First-principles data

formula  symmetry  functional  normalized volume derivative of the magnetic moment, (V/M)(dM/dV)  K [GPa]
orthorhombic SrCrN₃  Cmcm  r2SCAN  1.45  96.3
cubic MoMn₄Ir  F4̄3m  r2SCAN  2.19  173